First-principles data

Q: What does r²SCAN give for orthorhombic Sc2ZrO5 (space group Cmc21)?
A: The E_form is -3.80 eV per atom.

Task: estimate the HSE result for β-cristobalite SiO2 (space group I-42d).
Answer: E_form -2.93 eV per atom
As measured, SiO2 (phase not stated) has a formation enthalpy of -911 kJ/mol (298 K, crystalline).

Q: What does r²SCAN give for orthorhombic Mg3Au2Ga3 (space group Cmcm)?
A: The E_form is -0.36 eV per atom.

Task: estimate the r²SCAN result for orthorhombic MgV2O6 (space group Pnma).
Answer: E_form -2.56 eV per atom
As measured, MgV2O6 (C2/m) has a formation enthalpy of -526.19 kcal/mol (298 K).